According to ωB97X-D3(BJ), gaseous In(hfac)⁻ (doublet, anion of: (hexafluoroacetylacetonato)indium) has a zero-point energy of 1.738 eV.
At the DFT (r2SCAN) level, a Ga atom (bonded to 4 O; 3.39 Å from the defect) at an O vacancy holding two H (charge 0; as two H on metals; the missing O was bonded to 3 Ga; nearest metals Ga at 1.6 Å, Ga at 2.0 Å, Ga at 2.1 Å, Ga at 3.5 Å and Ga at 3.5 Å) in amorphous GaZnO_x (Ga/Zn = 5/1) (remark: not checked against measurements; a learned potential made the glass; with the core hole its sign may differ) shows an initial-state Ga 1s binding-energy shift (relative to its element's mean in the defect-free film) of -0.18 eV and an initial-state Ga 1s binding-energy shift (relative to the same atom without the defect) of -0.33 eV.
At the r2SCAN+rVV10 level, an inhibitor layer of p-toluidine (bound by toluidine → C7H8N* + ½ H2) on bare Ru(0001) (1.57 nm² cell, 0.6 molecules per nm²) shows a fraction of the surface covered by the molecules' van der Waals spheres of 0.28, a diameter of the widest opening of 7.6 Å and a mean height of the molecules' top atoms above the surface of 4.0 Å.
According to optB88-vdW//rev-vdW-DF2, the reaction 10/13 Al3Ta(s) + Ta(CH3)3Cl2(g) → 0.4103 Al4C3(s) + 23/13 TaC(s) + 1/3 [AlCl3]2(g) + 9/2 H2(g) (remark: this method missed its lab check, putting depositions too far uphill) has an electronic reaction energy of -2.36 eV, a reaction free energy with each gas at 1 bar (200 °C) of -4.95 eV, a reaction free energy with each gas at 1 bar (300 °C) of -5.32 eV and a reaction free energy with each gas at 1 bar (400 °C) of -5.69 eV.